crystal & space group & theory & result \\
\hline
Sr2B5O9(OH)·H2O & P1 & r2SCAN meta-GGA & bulk over shear modulus 1.63; longitudinal sound speed 6.41 km/s; transverse sound speed 3.73 km/s; mean sound speed 4.13 km/s; Debye temperature 571 K; minimum lattice thermal conductivity 1.7 W/(m K) \\
MgIrIn & P42/mmc & r2SCAN meta-GGA & unscreened plasma energy of free electrons 6.30 eV; least unscreened plasma energy over polarisations 4.60 eV; lowest plasmon 12.66 eV; plasmonic quality −ε1/ε2 at 633 nm 0.50; sunlight absorbed by an opaque piece 40 %; daylight through a 10 nm film 59 % \\
BaSr2Ca10 & Fmmm & r2SCAN meta-GGA & elastic constant (C11) 25.0 GPa; elastic constant (C12) 8.1 GPa; elastic constant (C13) 8.0 GPa; elastic constant (C22) 23.4 GPa; elastic constant (C23) 12.5 GPa; elastic constant (C33) 23.2 GPa \\
Li7US6 & R3 & r2SCAN meta-GGA & volume 18.6 Å³/atom \\